We ran DFT (PBEsol) on tetragonal Sr4Au2N (I4/mmm, #139) (remark: without LO-TO splitting) and found that its highest optical phonon frequency at Γ is 299 cm⁻¹. We ran r2SCAN meta-GGA on Mo(Ru) in hexagonal Ba3ZrRu2O9 (P6_3/mmc, #194) (site fraction 1/4) and found that its spin polarization near the Fermi level is -47.14 %. When a (010)-oriented monoclinic Sr2Bi2O2S3 surface (C2/m, #12) (d_slab = 7.9 Å) is calculated with HISS, the ionization potential (IP) is 5.44 eV. We ran DFT-LDA on the (11-20) surface of TlCdInBr6 (P312) (7.0 Å film) and found that its calculated Eg (direct) is 2.808 eV.